Calculated properties

Formula	Method	Remark	Result
elementary step C₂H₂* + * → CHC* + H* on Ru(0001)	harmonic transition-state theory on RPBE//rev-vdW-DF2	-	log10 of the forward rate constant in s⁻¹ (200 °C) 6.6; log10 of the forward rate constant in s⁻¹ (300 °C) 7.8; log10 of the forward rate constant in s⁻¹ (400 °C) 8.7; log10 of the backward rate constant in s⁻¹ (300 °C, per site at unit coverages) 6.9; log10 of the reaction probability per collision from the gas (300 °C) 0.0
Mo(CH₃)Cl₂(ads) → MoCl₂(ads) + CH₃(ads) on Mo(110)	harmonic transition-state theory on rev-vdW-DF2	this method missed its lab check on barriers	log10 of the forward rate constant in s⁻¹ (200 °C) 12.4; log10 of the forward rate constant in s⁻¹ (300 °C) 12.5; log10 of the forward rate constant in s⁻¹ (400 °C) 12.5; log10 of the backward rate constant in s⁻¹ (300 °C, per site at unit coverages) 5.7